Compound	Space group	Case	Method	Remark	Change in relaxed work of separation per N atom (bulk-to-surface segregation energy, negative if embrittling) [eV]	Relative change in relaxed W_sep vs. the pure crystal [%]	Relaxed cleavage energy (sum over both faces) [J/m²]
Ir (iridium)	Fm-3m, no. 225	(111) cleavage through a layer of interstitial N, 3.91 N per nm² or 1 per 4 primitive cells of the plane, neutral cell, cut between atomic planes 2.22 Å apart	RPBE on rescaled r2SCAN geometries	not checked against measurements	-2.95	-43.5	2.35